DFT results

Crystal  Case  Method  Remark  Result
elemental silicon (Si)  substitutional vanadium atom, spin-1/2 center with net charge 0 and nearly D_2d geometry  DD-PBE0 on HSE06 geometries  the ground state is unsure; sensitive to the k-mesh  sum of Si atomic spin populations -0.30 electrons; sum of V atomic spin populations 1.30 electrons
dissociation of Ti(N(CH3)2)(NH2)* into Ti(NH2)* and N(CH3)2* on N/Ti-terminated TiN(100)  -  rev-vdW-DF2  this method puts whole depositions too far uphill  reaction energy relative to isolated adsorbed species, without coadsorbate interactions 1.75 eV
α-phase Al2O3(0001) surface after hydroxylation, with an areal density of bridging OH of 15.3 nm⁻²  reaction O-H* + ZrCl4 → O-ZrCl3* + HCl (first ligand exchange), 1.37 nm² surface cell  HSE06-D3(BJ)//r2SCAN+rVV10  not checked against measurements  pre-reaction adsorption energy, negative when bound -2.97 eV; E(separated products, best site found) − E(separated reactants) -2.11 eV
monoclinic HfO2, space group P21/c, with Y on 12.5% and Ta on 12.5% of cation sites  0 GPa, Hf24Y4Ta4O64 quasirandom supercell, single configuration  r2SCAN+rVV10  -  mean Z* of Y 3.93 e; mean Z* of Hf 5.17 e; mean Z* of Ta 6.19 e; mean Z* of O -2.57 e
reaction [MoOCl2(H2O)3] (distorted octahedral, S = 0) → [MoOCl2(H2O)2] (trigonal bipyramidal, S = 0) in water  reaction balanced with liquid water  LC-ωPBE-D3(BJ)/SMD//B3LYP-D4 with no outer waters  not checked against measurements  standard free energy change ΔG° at 25 °C 4.6 kJ/mol
dissociation of adsorbed CH3NHCH2 into adsorbed CH3NHCH and H on Ru(0001)  -  RPBE//rev-vdW-DF2  not checked against measurements  reaction energy relative to isolated adsorbed species, without coadsorbate interactions -0.18 eV
amorphous InGaZnO4  O atom (bonded to 2 In and 1 Ga; 3.86 Å from the defect) at interstitial H (charge +1; as a hydroxyl; nearest metals In at 2.3 Å, Ga at 2.4 Å, In at 2.5 Å, Ga at 2.6 Å and Ga at 2.9 Å)  r2SCAN  such values missed their lab check; a learned potential made the glass  ¹⁷O quadrupole coupling constant (C_Q) 5.01 MHz; quadrupolar asymmetry 0.71
methylated amorphous SiO2 (a model of SiOCH), with 2.8 Si-CH3 and 1.4 OH per nm²  SiH3Cl adsorbed, 1.45 nm² cell  transition-state theory on optB88-vdW//r2SCAN+rVV10  not checked against measurements; one patch of a glass that a learned potential made; the slab may have a lower form  Arrhenius activation energy for molecular desorption (250 °C) 0.46 eV; common logarithm of k_des in s⁻¹ for the molecularly adsorbed species leaving intact at 150 °C 9.7; common logarithm of k_des in s⁻¹ for the molecularly adsorbed species leaving intact at 250 °C 10.8; common logarithm of k_des in s⁻¹ for the molecularly adsorbed species leaving intact at 350 °C 11.5; common logarithm of k_des in s⁻¹ for the molecularly adsorbed species leaving intact at 450 °C 12.0